Simulation summary

Task: estimate the r²SCAN result for selenium impurity at the CSL Σ5 (210)[001] symmetric tilt boundary in fcc copper (Cu substitutional site, 1.7 Å off the boundary plane, 1 solute/0.86 nm²) (remark: this method missed its lab check).
Answer: E_seg vs. substitutional solute in bulk Cu (E_seg < 0: segregation favored) -0.46 eV

Task: estimate the GGA-PBEsol result for Ru at the Cu/TiN coincidence phase boundary with (111) planes facing each other and Ti-terminated TiN (area per solute 0.66 nm², supercell with 4:3 surface cells, rotation angle 30°, in-plane strains in TiN of -2.4% and -2.4%) (remark: not checked against measurements; an idealized interface, with no sites tried inside the TiN).
Answer: minimum segregation energy over all sites, relative to a substitutional site in bulk Cu (negative if bound) -0.92 eV